DFT results

InMnF4 (space group P-43m, No. 215) was studied in GGA-PBE (remark: not the ground state), where its density of states within about 0.2 eV of the Fermi level equals 0.193 states/eV per atom, its spin polarisation near the Fermi level equals -50.06 % and its largest spin moment on one atom equals 4.261 μB.
Within r²SCAN, Ru3IrO8 (space group C2/m) (+1.5% biaxial strain in the (001) plane) is found to have a density of states within about 0.4 eV of the Fermi level of 0.476 states/eV per atom and a mean in-plane stress, positive in tension of 4.861 GPa.
Within GGA-PBE, LaHf2Zr (space group Pmm2, No. 25) (remark: without LO-TO splitting) is found to have a highest zone-center phonon frequency of 133 cm-1.
Sr2ZrTiO6 (space group P4/mmm, No. 123) was studied in r²SCAN, where its volume equals 13.2 Å³/atom.